1. tetragonal WO3 (P4/ncc), +3% uniaxial strain along [110]: r2SCAN meta-GGA (remark: without LO-TO splitting) top optical phonon 1074 cm⁻¹
2. Sn3S2BrCl (Cm), on the lattice of Pb3S2BrCl: DFT (PBEsol) (remark: without LO-TO splitting) top optical phonon 241 cm⁻¹
3. La2YGa (#123): DFT (PBEsol) volume 27.2 Å³ per atom
4. Pb4O2SBr2 (#12): DFT (PBEsol) transverse speed of sound in a polycrystal 1.385 km/s, elastic Debye temperature 157.5 K
5. CdAlInSeTe3 (#1): MS0 mean electron mass 0.18 electron masses
6. HgZn5S4Se2 (P3m1): r2SCAN meta-GGA (remark: without LO-TO splitting) top optical phonon 335 cm⁻¹
7. 3C-SiC, +0.5% biaxial strain in the (110) plane: PBEsol+D3 energy relative to the unstrained cell 0.925 meV/atom, mean in-plane stress, positive in tension 2.793 GPa
8. BeZnS2 (P3m1), -3% uniaxial strain along [1-100]: r2SCAN meta-GGA energy relative to the unstrained cell 5.989 meV/atom, uniaxial stress, positive in tension -3.622 GPa
9. Si6CSn2Ge3 (C2), -0.8% biaxial strain in the (001) plane: HSE06 hybrid DFT computed band gap 0.49 eV
10. WC-type HfS (#187): DFT-LDA computed band gap 0.00 eV
11. BaSrAu4Ag2Zn4 (C2/m): TM density of states within about 0.4 eV of the Fermi level 0.385 states/eV per atom
12. Ba2HfTaO6 (#225): DFT (PBEsol) density of states within about 0.2 eV of the Fermi level 0.193 states/eV per atom, shear modulus (Hill average) 94.83 GPa, Young's modulus (Hill average) 242.4 GPa, elastic constant C11 359.6 GPa, elastic constant C12 93.09 GPa, elastic constant C44 75.31 GPa
13. Cu2SiO3 (#36): DFT (PBEsol) lowest optical phonon at the zone centre (negative if imaginary) 32.72 cm⁻¹, mean electronic relative permittivity 4.269, long-wavelength refractive index (mean over directions) 2.066
14. In2GaAlP4 (#160): r2SCAN+SOC computed band gap 1.31 eV [experiment: Al0.25Ga0.25In0.5P (alloy, F-43m): band gap = 2.25 eV (disordered alloy, at direct-indirect crossover composition)]
15. IrPdNi2Si2 (P4mm): r2SCAN meta-GGA lowest optical phonon at the zone centre (negative if imaginary) 115.1 cm⁻¹
16. In2AlGaSe4 (#5): HSE06 hybrid DFT volume 27.9 Å³ per atom